First-principles data

- oxygen vacancy (V_O) close to the interface between amorphous SiO2 and amorphous InGaZnO4 (model 2), 0.5 Å into the amorphous InGaZnO4 from interface 2: TASK (remark: one site in one model; a metastable level in HSE06; the same calculation in HSE06 missed its lab check) (+1/0) charge transition level above the VBM of amorphous InGaZnO4 1.01 eV
- V_O + H near the interface of a-Al2O3 on a-InGaZnO4, 6.6 Å into the amorphous InGaZnO4 from interface 2: HSE (remark: one site in one model; the glass itself may hold the carrier; the passivant doesn't stay bonded at the defect; includes a wider rearrangement of the stack; this method missed its lab check) (+3/+1) charge transition level above the VBM of amorphous InGaZnO4 2.60 eV